{"compound": "Cu substituting for Co at the Σ11 (113)[11̄0] symmetric tilt grain boundary in fluorite CoSi₂", "system": "boundary loaded with 1.07 solute atoms per nm²", "method": "DFT-PBEsol", "remark": "not checked against measurements; the solute's site lies off the boundary plane", "segregation energy from the same sort of site in bulk CoSi2 (negative if bound) (most stable site) [eV]": -0.04}